Within r²SCAN with HSE06's shift, non-crystalline As28Sb5Se30Si37 (remark: a learned potential made the glass; this method failed a lab check: Tauc gap, between like materials) is found to have a theoretical Tauc gap of 1.39 eV.
non-crystalline In0.4Mg0.3Sn0.3O1.5 was studied in r²SCAN+rVV10 (remark: a learned potential made the glass), where its density equals 5.959 g/cm³, its Young's modulus equals 124 GPa, its mean coordination of the cations equals 5.47, its mean bond length equals 2.100 Å and its formation energy equals -2.05 eV/atom.
amorphous Al60Si40 oxynitride with 17% N was studied in r²SCAN (remark: a learned potential made the glass), where its theoretical gap with tail states equals 3.80 eV.
non-crystalline Ta0.39Zr0.38Hf0.23O2.195 was studied in r²SCAN with HSE06's shift (remark: a learned potential made the glass), where its theoretical Tauc gap equals 4.87 eV and its refractive index at 633 nm equals 2.146.
non-crystalline Al0.67Sc0.33OxNy (N/(N+O) = 0.43) was studied in r²SCAN+rVV10 (remark: a learned potential made the glass), where its density equals 3.312 g/cm³, its Young's modulus equals 162 GPa, its mean coordination of the cations equals 4.60, its mean bond length equals 1.960 Å and its formation energy equals -2.53 eV/atom.
Within r²SCAN, non-crystalline Al0.63Y0.29P0.08O1.58 (remark: a learned potential made the glass) is found to have a static dielectric constant of 10.0.
non-crystalline Si0.65B0.35OxNy (N/(N+O) = 0.55) was studied in r²SCAN+rVV10 (remark: a learned potential made the glass), where its density equals 2.523 g/cm³, its Young's modulus equals 140 GPa, its mean coordination of the cations equals 3.62, its mean bond length equals 1.621 Å and its formation energy equals -1.73 eV/atom.
non-crystalline As16Ge37S25Se22 was studied in r²SCAN with HSE06's shift (remark: a learned potential made the glass), where its refractive index at 1550 nm equals 3.045.
Within r²SCAN+rVV10, non-crystalline Si0.89B0.06Al0.05OxNy (N/(N+O) = 0.45) (remark: a learned potential made the glass) is found to have a density of 2.648 g/cm³, a Young's modulus of 141 GPa, a mean coordination of the cations of 3.93, a mean bond length of 1.681 Å and a formation energy of -1.99 eV/atom.
non-crystalline Sn0.48Ga0.35In0.17O1.74 was studied in r²SCAN+rVV10 (remark: a learned potential made the glass), where its density equals 6.212 g/cm³, its Young's modulus equals 127 GPa, its mean coordination of the cations equals 5.45, its mean bond length equals 2.028 Å and its formation energy equals -1.83 eV/atom.
non-crystalline La0.47Zr0.3Hf0.15Si0.08O1.765 was studied in r²SCAN+rVV10 (remark: a learned potential made the glass), where its density equals 6.335 g/cm³, its Young's modulus equals 109 GPa, its mean coordination of the cations equals 6.55, its mean bond length equals 2.300 Å and its formation energy equals -3.70 eV/atom.
Within r²SCAN+rVV10, amorphous In82Hf18 oxide (remark: a learned potential made the glass) is found to have a density of 7.243 g/cm³, a Young's modulus of 110 GPa, a mean coordination of the cations of 5.67, a mean bond length of 2.143 Å and a formation energy of -2.16 eV/atom.
amorphous In75Zn25 oxide was studied in r²SCAN (remark: a learned potential made the glass), where its static dielectric constant equals 15.7.
amorphous Fe74B15Nb11 was studied in r²SCAN (remark: a learned potential made the glass), where its density equals 7.614 g/cm³, its mean coordination equals 12.3, its mean bond length equals 2.551 Å and its formation energy equals 0.0578 eV/atom.
non-crystalline As22Ge44Te34 was studied in r²SCAN with HSE06's shift (remark: a learned potential made the glass), where its refractive index at 1550 nm equals 4.884.
non-crystalline Hf0.62Si0.38O2 was studied in r²SCAN+rVV10 (remark: a learned potential made the glass), where its density equals 6.748 g/cm³, its Young's modulus equals 102 GPa, its mean coordination of the cations equals 5.43, its mean bond length equals 1.975 Å and its formation energy equals -3.40 eV/atom.